Compound & Symmetry & Case & Method & Result \\
\hline
Au6Mn5 & Immm & - & PBEsol+DMFT & max. long-lived d moment (PM state) 3.813 Bohr magnetons; maximum equal-time d-shell moment 3.905 Bohr magnetons \\
Fe5Ge & P-3m1 & - & PBEsol+DMFT & max. long-lived d moment (PM state) 2.348 Bohr magnetons; maximum equal-time d-shell moment 2.624 Bohr magnetons \\
MnP-type ruthenium monophosphide & - & - & PBEsol+DMFT & max. long-lived d moment (PM state) 0.147 Bohr magnetons; maximum equal-time d-shell moment 1.451 Bohr magnetons; quasiparticle mass enhancement factor m*/mb 1.228 \\
Sr2RuS4 & I4/mmm & - & PBEsol+DMFT & max. long-lived d moment (PM state) 0.445 Bohr magnetons; maximum equal-time d-shell moment 1.578 Bohr magnetons; quasiparticle mass enhancement factor m*/mb 1.343 \\
MnPd2In & Fm-3m & under biaxial strain of +2% in the (001) plane & PBEsol+DMFT & max. long-lived d moment (PM state) 3.981 Bohr magnetons; maximum equal-time d-shell moment 4.062 Bohr magnetons \\
PdCo2Ge2 & P4/mbm & - & PBEsol+DMFT & max. long-lived d moment (PM state) 0.155 Bohr magnetons; maximum equal-time d-shell moment 1.371 Bohr magnetons; quasiparticle mass enhancement factor m*/mb 1.373 \\
Rb3FeH6 & Fm-3m & - & PBEsol+DMFT & max. long-lived d moment (PM state) 1.140 Bohr magnetons; maximum equal-time d-shell moment 1.631 Bohr magnetons \\
LaFeSi3 & I4mm & - & PBEsol+DMFT & max. long-lived d moment (PM state) 0.165 Bohr magnetons; maximum equal-time d-shell moment 1.653 Bohr magnetons; quasiparticle mass enhancement factor m*/mb 1.204 \\
Cu2MnGa & Fm-3m & - & PBEsol+DMFT & max. long-lived d moment (PM state) 3.379 Bohr magnetons; maximum equal-time d-shell moment 3.543 Bohr magnetons \\
Ni2AuZn & I4/mmm & - & PBEsol+DMFT & max. long-lived d moment (PM state) 0.179 Bohr magnetons; maximum equal-time d-shell moment 0.966 Bohr magnetons; quasiparticle mass enhancement factor m*/mb 1.813 \\
hexagonal dichromium nitride & - & uniaxial [0001] strain of -0.8% & PBEsol+DMFT & max. long-lived d moment (PM state) 0.485 Bohr magnetons; maximum equal-time d-shell moment 2.073 Bohr magnetons; quasiparticle mass enhancement factor m*/mb 1.569 \\
TiNb3W3Al & R3 & uniaxial [11-20] strain of +0.75% & PBEsol+DMFT & max. long-lived d moment (PM state) 0.083 Bohr magnetons; maximum equal-time d-shell moment 1.728 Bohr magnetons; quasiparticle mass enhancement factor m*/mb 1.063 \\